According to r2SCAN+rVV10, the reaction O-AlEt2* + O3 → O-AlEt(OOOEt)* (oxidant's insertion; following O-H* + AlEt3 → O-AlEt2* + C2H6; the grafted Al is bonded to one O and one OH of the surface) on α-cristobalite SiO2(101) with 4.9 single silanols per nm² (1.63 nm² cell) (remark: not checked against measurements; an electron probably moves on adsorption; the surface has already gained unpaired spins) has an E_ads before reaction (negative = bound) of -1.60 eV. According to RPBE//r2SCAN+rVV10, the reaction PCl3(g) → PCl2* + Cl* (dissociative adsorption; PCl2 goes to the Si adatom and Cl to the Si rest atom) at an adatom and the nearest rest atom (bare Si and bare Si) on clean Si(111)-2×2 with adatoms (1.54 nm² cell) (remark: not checked against measurements) has an E_ads before reaction (negative = bound) of 0.18 eV and a reaction energy relative to the separated reactants of -1.94 eV.